DFT results

Within r2SCAN+rVV10, the 180° domain wall on (31-40) in wurtzite CuBr (an IDB* with a kink every 3½ cells, whose step moves those kinks) (remark: not checked against measurements; small changes of the gap are unreliable) is found to have a computed band gap Eg (of a single domain, on the supercell's k-mesh) of 0.92 eV, a computed band gap Eg (with the walls, on the supercell's k-mesh) of 0.75 eV, a ΔEv (relative to single domain) of 0.02 eV and a conduction band minimum relative to that of a single domain of -0.15 eV.
The band of the Si-H stretch of SiH bonded to three Si (the higher in wavenumber of 2 such; one mode per cell) at the reacting site after the step Si-H* + SiMe3(NMe2) → Si-SiMe3* + HNMe2 on H-terminated Si(110) (one H per surface Si atom) (cell area 1.3 nm²) was studied in rev-vdW-DF2 (remark: the product may have lower forms), where its harmonic vibrational frequency equals 2151 cm-1.
Within r2SCAN+rVV10, the etch step (*N)SiF3 + HF(g) + HF(g) → *NH + HF(g) + SiF4(g) (HF breaking the last Si-N back bond, with a second HF as the proton's relay; once the site has reacted with 2 HF) on β-Si3N4(0001) with 6.0 OH and 6.0 NH per nm² (1.50 nm² cell) (remark: one edge is a state of the slab's back; the product has a lower form; the surface is metastable, as it has a lower form) is found to have a highest occupied energy level of the slab relative to vacuum after the reaction step and removal of any gaseous product of -6.17 eV and an E_LUMO − E_vac of the slab (after the step, any gaseous product desorbed) of -1.53 eV.
Mg adatom on freestanding N-doped divacancy graphene with 4 N atoms substituted at the vacancy edge (adsorbed state, relaxed) was studied in r2SCAN+rVV10, where its net Bader charge of Mg equals 1.71 e, its Hirshfeld spin moment of Mg equals 0.00 μB, its total magnetic moment equals 0 μB and its closest Mg–N distance equals 1.95 Å.
Within r2SCAN+rVV10, the etch step (*O)SiF3 + H2O(g) + H2O(g) → *OH + H2O(g) + SiF3(OH)(g) (H2O breaking the last Si-O back bond, with a second H2O as the proton's relay; once the site has reacted with 2 HF) on amorphous SiO2 with a surface OH density of 4.1 nm⁻² (Si site, reactant r(Si-F) = 1.56, 1.57, 1.57 Å and r(Si-O) = 1.60 Å, rupture of the 1.60 Å bond, A_cell = 1.45 nm²) (remark: one patch of a glass that a learned potential made; one site of one small amorphous model; the surface is metastable, as it has a lower form) is found to have an outward dipole difference per cell, μ_final − μ_initial, between the surfaces after and before the step, with any gaseous product desorbed of 0.19 e Å.
Within B2GP-PLYP-D3(BJ)//ωB97X-D3(BJ), gaseous HfF3(NH2) (name: amidotrifluorohafnium) (remark: not checked against measurements) is found to have a vertical ionization energy of 10.58 eV, an adiabatic ionization energy of 9.94 eV, an adiabatic electron affinity of 0.08 eV and a vertical electron detachment energy of the anion of 1.65 eV.
An In atom (neighbours O at 2.06, 2.09, 2.22, 2.23, 2.26 and 2.26 Å; nearest metal Ga at 3.02 Å; 2.8 Å from the defect) at interstitial H (charge +1; as a hydroxyl; nearest metals Ga at 2.5 Å, Zn at 2.7 Å, Zn at 2.7 Å, In at 2.8 Å and Zn at 2.8 Å) in amorphous InGaZnO4 (cooled at 3 K/ps) was studied in r2SCAN ΔSCF (remark: not checked against measurements; a learned potential made the glass; without the cell's charged background, about 0.2 eV higher per unit of positive charge), where its In 3d XPS binding energy shift vs. the mean over In atoms in the defect-free film equals 0.05 eV.
H2O adsorbed on a full inhibitor layer of ethanethiol (bound by EtSH → C2H5S* + ½ H2; 6.3 per nm²) on bare Ru(0001) (1.57 nm² cell, gas at 10 Pa) was studied in transition-state theory on optB88-vdW//r2SCAN+rVV10 (remark: r2SCAN+rVV10 missed its lab check on layers' densities and losses), where its log10 θeq of the intact molecule at 250 °C, neglecting reactions equals -11.4.
the Si–H cleavage reaction of Si(OH)F2-H with OH⁻ in water (microsolvated by 3 extra waters, 1 mol/L etchant, associative route) was studied in DLPNO-CCSD(T)/CBS//B3LYP-D4 plus ωB97M-V/SMD solvation (remark: this method missed its lab check), where its relative free energy of the product complex (PC) at 25 °C, with the sum of the isolated reactants set to zero equals -140.8 kJ/mol.
wurtzite ZnO with Li on 25% of the cation sites and Ga on 25% of the cation sites (stress-free, one quasi-random Zn24Li12Ga12O48 cell, single domain) was studied in r2SCAN (remark: not checked against measurements), where its piezoelectric stress coefficient e33 equals 1.23 C/m², its piezoelectric stress coefficient e31 equals -0.51 C/m², its piezoelectric stress coefficient e15 equals -0.48 C/m² and its effective thin-film piezoelectric coefficient e31,f equals -1.04 C/m².
Within LDA, Y-doped tetragonal (P42/nmc) ZrO2 with Y on 6.25% of cation sites and compensating vacancies on 1.56% of O sites (Zr30Y2O63 SQS supercell, one configuration, matched to the polar phase's (001) plane at 0% biaxial strain, own lowest-energy orientation) (remark: not checked against measurements) is found to have a min(apc, bpc, cpc) of 5.032 Å, a pseudocubic lattice parameter bpc, with apc ≤ bpc ≤ cpc of 5.035 Å and a longest cell edge in the pseudocubic setting of 5.220 Å.
Within PBEsol on r2SCAN+rVV10 geometries, a free-standing (001) film of 8 cation layers cut from anatase (I41/amd) TiO2 (bare) (remark: not checked against measurements; these methods wrongly put other TiO2 phases below rutile) is found to have an E − E_bulk(rutile, P42/mnm) of 181.0 meV per cation and a parent-crystal energy referenced to the bulk P42/mnm rutile phase of -63.4 meV per cation.
Within LAK on r2SCAN geometries, an O atom (bonded to 3 In and 1 Ga; 2.76 Å from the defect) at interstitial H (charge +1; as a hydroxyl; nearest metals In at 2.5 Å, In at 2.6 Å, Ga at 2.6 Å, In at 2.6 Å and In at 2.7 Å) in amorphous In-Ga oxide (In:Ga = 2:1) (remark: such values missed their lab check; a learned potential made the glass) is found to have a ¹⁷O C_Q of 1.89 MHz.
fcc Cu asymmetric Σ75 grain boundary (3 -4 0)/(2 -11 10) (52.2°) with interstitial H (position 107 in the MLIP stability order of 151 sites (most stable = 1), coverage of 1.04 solute atoms per nm²) was studied in RPBE (remark: not checked against measurements; may depend on the cell's size), where its segregation energy E_seg, referenced to the lowest-energy site in bulk Cu (negative means segregation is favorable) equals 0.01 eV.
the polar Pca2₁ phase of HfO2 with 6.25 cat.% Bi and compensating vacancies on 1.56% of O sites (mechanically free, single Hf30Bi2O63 SQS, monodomain, long axis as 1, polarization as 3, sign of P taken from the fluorite reference) was studied in HSE06 (remark: not checked against measurements), where its piezoelectric stress coefficient e33 equals -1.27 C/m², its piezoelectric stress coefficient e31 equals -2.08 C/m², its piezoelectric stress coefficient e32 equals -1.51 C/m², its piezoelectric stress coefficient e15 equals -0.40 C/m² and its piezoelectric stress coefficient e24 equals 0.47 C/m².
Within rev-vdW-DF2//r2SCAN+rVV10, the ligand transfer F* + SiHCl(CH3)2 → Cl* + SiHF(CH3)2, which hands Cl to a top Al atom (originally bonded to 3 O and 3 F) on fluorinated α-Al2O3(0001), with 15.3 F per nm² (1.37 nm² cell) (remark: r2SCAN+rVV10 missed its lab check on barriers; a surface atom is also pulled from its site) is found to have a barrier height measured from the adsorbed state of 2.73 eV, an energy of the transition state relative to the isolated reactants of 2.49 eV, a reverse activation energy from the adsorbed products of 1.13 eV and an overall barrier height with desorption, max(Ej − Ei) for state j after state i of 2.73 eV.
The initial uptake of Ge2H6 with no inhibitor on bare Si(100), with buckled dimers (p(2×2)) versus methylated amorphous SiO2 (a model of SiOCH), with 2.8 Si-CH3 and 1.4 OH per nm² (under 10 Pa of precursor) was studied in transition-state theory on HSE06-D3(BJ)//r2SCAN+rVV10 (no better than guessing on published processes) (remark: r2SCAN+rVV10 missed its lab check on sticking probabilities; first steps on ideal surfaces, not a film's selectivity; one patch of a glass that a learned potential made; the slab may have a lower form; this approach missed its lab check on selectivity), where its log10[r_uptake(bare Si)/r_uptake(SiOCH)] at 400 °C equals 14.6, its log10[r_uptake(bare Si)/r_uptake(SiOCH)] at 500 °C equals 13.1 and its log10[r_uptake(bare Si)/r_uptake(SiOCH)] at 600 °C equals 11.1.
Within ωB97M-V/SMD//B3LYP-D4, the first intermediate in the aqueous cleavage of the Si-N bond of Si(NH2)2F-NH2 (a cluster model of silicon nitride) by OH⁻ (3 further explicit waters, etchant at 1 mol/L, associative path; at this point: adduct) is found to have a WBI of the Si–N bond to the leaving group of 0.69, an intrinsic atomic orbital (IAO) charge on the Si center of 1.79 e, an IAO partial charge of the leaving nitrogen atom of -1.00 e and a Si-O Wiberg bond order (new bond) of 0.52.
Within PBEsol (partly with r2SCAN force constants) + T-matrix and Boltzmann transport, Sc replacing Mg in magnesium monoxide (MgO) ([defect] = 1×10²⁰ cm⁻³, q = +1, ignoring scattering from mobile carriers) (remark: the same calculation in r2SCAN missed its lab check on dopants that give free carriers; the defect's scattering is probably a little low) is found to have an average rate of phonon scattering by defects at 2 THz from bond-stiffness changes alone of 0.037 ns⁻¹, an average rate of phonon scattering by defects at 3 THz from bond-stiffness changes alone of 0.19 ns⁻¹, an average rate of phonon scattering by defects at 4 THz from bond-stiffness changes alone of 0.62 ns⁻¹, an average rate of phonon scattering by defects at 6 THz from bond-stiffness changes alone of 3.0 ns⁻¹, an average rate of phonon scattering by defects at 8 THz from bond-stiffness changes alone of 26 ns⁻¹ and an average rate of phonon scattering by defects at 12 THz from bond-stiffness changes alone of 120 ns⁻¹.
Within RPBE//rev-vdW-DF2, the surface reaction CH2NH2_ads → CHNH2_ads + H_ads on NiAl(110), Al/Ni termination is found to have a forward barrier Ea,fwd, referenced to the adsorbed reactant of 0.83 eV.
thermal ALD of Ni2Si on Ni-terminated δ-Ni2Si(100) (axes b < a < c) from Ni(iPr-amd)2, then SiH3N(CH3)2 (doses: 10 Pa for 2 s then 100 Pa for 10 s, with 5 s purges, iPr-amd: N,N'-diisopropylacetamidinate) was studied in a mean-field microkinetic model on rev-vdW-DF2 (worse than guessing on published processes) (remark: this model missed its lab check; growth from the precursor alone may be false; the model has no sink for the precursor's carbon, so any that stays limits growth; saturation is unsure, as dense layers rebuild the surface; no growth of Ni2Si, with solid C favoured; that may be false, as this functional puts deposition too far uphill), where its net GPC (Ni, 100 °C) equals 0.00 atoms/nm² and its net GPC (Si, 100 °C) equals 0.00 atoms/nm².
adsorbed BC on Al-terminated Al3Ta(110) was studied in rev-vdW-DF2, where its smallest bond length between B of the adsorbate and Al of the surface equals 2.10 Å, its smallest bond length between B of the adsorbate and Ta of the surface equals 2.39 Å, its smallest bond length between C of the adsorbate and Al of the surface equals 1.96 Å, its smallest bond length between C of the adsorbate and Ta of the surface equals 2.48 Å and its B–C bond length in the adsorbate equals 1.46 Å.
Within B3LYP-D4/C-PCM with no outer waters, aqueous [Fe(C5HF6O2)(H2O)4]²⁺ (octahedral, sextet, ligand bound by 2 carbonyl O; ligand, in any protonation state: hexafluoroacetylacetonate) is found to have a shortest bond length from Fe to the ligand's carbonyl O of 1.977 Å, a longest bond length from Fe to the ligand's carbonyl O of 2.001 Å, a min. Fe–water bond length of 2.048 Å and a d_max(Fe–OH2) of 2.060 Å.
the isolated neutral Cu–Pt diatomic system (lowest state found, impact parameter b = 0, vs. Ecm) was studied in scalar-relativistic ωB97M-V (remark: not checked against measurements), where its apsis of the collision at 300 eV equals 0.877 Å, its apsis of the collision at 1000 eV equals 0.658 Å and its apsis of the collision at 3000 eV equals 0.4849 Å.